We ran GW (G₀W₀@PBE) on Hf3ZrO8 (I-42m) and found that its theoretical smallest direct gap is 6.013 eV.
When Sr2TiSnO6 (P4/mmm) (under +2.25% shear between [001] and [100]) is calculated with PBEsol (remark: doubtful), the reciprocal of the direction-averaged inverse hole effective mass is 1.109 m₀.
When Lu3VO7 (C2221) is calculated with PBE+U, the largest on-site spin moment is 0.000 μ_B.
When Ge3Sn3N8 (Pm) is calculated with WC, the enthalpy of formation is 0.03 eV/atom.